DFT (LDA) run on (0001)-oriented alpha-zirconium surface in P6_3/mmc, 15.4 Å slab finished: computed bandgap = 0.00 eV [observed: bulk Zr (hexagonal, P63/mmc): band gap 0 eV (a metal, no gap)]
DFT-PBEsol run on BaSrCu4B4O12 in I422 (remark: not the ground state) finished: computed bandgap = 0.00 eV
DFT-HSE06 run on aluminium trichloride (AlCl3) in C2/m, nanosheet, 2-layer slab finished: computed bandgap = 6.79 eV
DFT (LDA) run on ZnCd4Se5 in Cm finished: computed bandgap = 0.58 eV
DFT (LDA) run on (110)-oriented LiRh2As surface in Fm-3m, 10.3 Å slab finished: computed bandgap = 0.00 eV
r²SCANh run on ordered Mg0.25Cd0.25Hg0.5Te in Pmm2 finished: computed bandgap = 1.12 eV
DFT-PBEsol run on lutetium dihydride (LuH2), film with its surfaces parallel to the (111) planes, approximately 14 Å thick finished: computed bandgap = 0.00 eV
DFT-r2SCAN run on (010)-oriented TiNiS2 surface in Imm2, 11.2 Å slab finished: computed bandgap = 0.00 eV